DFT results

## Al1 Ga1 In2 N4 (No. 8), (010)-oriented surface, 6.7 Å thick
PET-OMat-S (machine-learned potential) results
surface energy: 1.41 J/m2

## Al2SbAs (P-4m2), neutral Li interstitial, 32-atom cell
PBE+D3(BJ) results
calculated widest gap near the Fermi level: 0.665 eV
calculated gap between filled and empty levels: 0.000 eV

## Co2 Mo1 (No. 227)
MACE-MPA-0 (machine-learned potential) results
volume: 12.0 Å³/atom

## Hf1 N1 Ti1 (No. 65), (010)-oriented surface, 11.2 Å thick
DFT (PBEsol) results
surface energy: 2.85 J/m2

## AgO4I (I-42m), (110) surface, 11.1 Å film
DFT (PBE) results
mean distance to the nearest neighbour: 1.897 Å
distance between the film's outermost nuclei: 9.947 Å
shortest distance between two atoms: 1.799 Å

## Ag1 Ce1 Cu1 Ge2 (No. 119)
PBE+D3 results
magnetic moment: 0.20 μB/atom

## Fe2Si (I4/mmm), (001) surface, 4.4 Å film
DFT (PBEsol) results
mean distance to the nearest neighbour: 2.367 Å
distance between the film's outermost nuclei: 2.860 Å
shortest distance between two atoms: 2.367 Å

## wurtzite AlSb, (11-20)-oriented surface, 13.1 Å thick
DFT (r2SCAN) results
ionization potential: 5.14 eV
experiment: AlSb (phase not stated): ionisation energy 5.22 eV (photothreshold)

## Hf1 N6 Ti4 Zr1 (No. 12)
DFT (r2SCAN) results
lattice constant a: 15.93 Å
lattice constant b: 3.080 Å
lattice constant c: 5.342 Å

## sphalerite-type CdSe
DFT (PBE) results
highest zone-centre vibration of the computed cell: 170.1 cm⁻¹

## As1 In4 P3 (No. 215), neutral P-site vacancy (V(P)), 32 atoms per supercell, pure elements as reference
PET-OMat-S+D3(BJ) (machine-learned potential) results
formation energy: 2.14 eV

## BiSb3SeTe5 (Cm), neutral Te interstitial, 30-atom cell
PBE+D3(BJ) results
largest shift of a host atom: 2.589 Å